Simulation summary

vacancy-compensated Sr-doped Pca2₁ Hf0.5Zr0.5O2, Sr on 3.12% of cation sites and vacancies on 1.56% of O sites, (001) film at -3% biaxial strain, one quasi-random Zr16Hf15SrO63 cell by r²SCAN+rVV10 => mean Bader charge of Sr 1.58 e, mean Bader charge of Hf 2.72 e, mean Bader charge of Zr 2.68 e, mean Bader charge of O -1.35 e